Simulation summary

At the HSE06 hybrid DFT level, the CaF2-on-Si(111) heterojunction (remark: an idealized interface; this method failed its lab check) shows a valence band offset (CaF2 less Si) of -7.03 eV and a conduction band offset (CaF2 less Si) of 1.26 eV.
According to r2SCAN meta-GGA, the interface of In0.25Ga0.75As on GaAs(001) has a valence band offset (In0.25Ga0.75As less GaAs) of 0.11 eV and a conduction band offset (In0.25Ga0.75As less GaAs) of -0.23 eV.
At the r2SCAN meta-GGA level, the Al0.25Ga0.75N/GaN(0001) interface shows a valence band offset (Al0.25Ga0.75N less GaN) of -0.21 eV and a conduction band offset (Al0.25Ga0.75N less GaN) of 0.32 eV.
According to r2SCAN meta-GGA, the Si0.5Ge0.5-on-Ge(001) heterojunction (remark: the alloy is an ordered stand-in) has a valence band offset (Si0.5Ge0.5 less Ge) of -0.09 eV and a conduction band offset (Si0.5Ge0.5 less Ge) of -0.13 eV.
According to r2SCAN meta-GGA, the In0.5Ga0.5P/GaAs(001) interface has a valence band offset (In0.5Ga0.5P less GaAs) of -0.23 eV and a conduction band offset (In0.5Ga0.5P less GaAs) of 0.20 eV.
According to r2SCAN meta-GGA, the In0.5Ga0.5As/InP(001) interface has a valence band offset (In0.5Ga0.5As less InP) of 0.36 eV and a conduction band offset (In0.5Ga0.5As less InP) of -0.40 eV.
According to HSE06 hybrid DFT, the GaP-on-Si(001) heterojunction has a valence band offset (GaP less Si) of -0.76 eV and a conduction band offset (GaP less Si) of 0.32 eV.
At the r2SCAN meta-GGA level, the In0.5Al0.5P/In0.5Ga0.5P(001) interface shows a valence band offset (In0.5Al0.5P less In0.5Ga0.5P) of -0.23 eV and a conduction band offset (In0.5Al0.5P less In0.5Ga0.5P) of 0.32 eV.